Simulation summary

[r²SCAN] CaTa2O3(PO4)2 in C2/c: root-mean-square displacement of Ca along one axis at 0 K = 0.049 Å, root-mean-square displacement of Ta along one axis at 0 K = 0.027 Å, root-mean-square displacement of P along one axis at 0 K = 0.038 Å, root-mean-square displacement of O along one axis at 0 K = 0.059 Å
[r²SCAN] ScCoSi in Pnma, #62: root-mean-square displacement of Sc along one axis at 0 K = 0.043 Å, root-mean-square displacement of Co along one axis at 0 K = 0.039 Å, root-mean-square displacement of Si along one axis at 0 K = 0.046 Å
[r²SCAN] LiIO3 in P42/n: root-mean-square displacement of Li along one axis at 0 K = 0.086 Å, root-mean-square displacement of I along one axis at 0 K = 0.040 Å, root-mean-square displacement of O along one axis at 0 K = 0.072 Å
[r²SCAN] PtSiSb in P2_1/c, #14: root-mean-square displacement of Pt along one axis at 0 K = 0.028 Å, root-mean-square displacement of Si along one axis at 0 K = 0.046 Å, root-mean-square displacement of Sb along one axis at 0 K = 0.033 Å
[r²SCAN] Nb6Zn7 in R-3m, #166: root-mean-square displacement of Nb along one axis at 0 K = 0.034 Å, root-mean-square displacement of Zn along one axis at 0 K = 0.040 Å
[r2SCAN+U] NaSmCoWO6 in P2_1, #4: root-mean-square displacement of Na along one axis at 0 K = 0.067 Å, root-mean-square displacement of Sm along one axis at 0 K = 0.032 Å, root-mean-square displacement of Co along one axis at 0 K = 0.040 Å, root-mean-square displacement of W along one axis at 0 K = 0.027 Å, root-mean-square displacement of O along one axis at 0 K = 0.056 Å
[r2SCAN+rVV10] Sr3TeS2 in P-3m1, #164: root-mean-square displacement of Sr along one axis at 0 K = 0.043 Å, root-mean-square displacement of Te along one axis at 0 K = 0.039 Å, root-mean-square displacement of S along one axis at 0 K = 0.055 Å
[r²SCAN] 2H-CuInO2 in P63/mmc: root-mean-square displacement of Cu along one axis at 0 K = 0.050 Å, root-mean-square displacement of In along one axis at 0 K = 0.034 Å, root-mean-square displacement of O along one axis at 0 K = 0.053 Å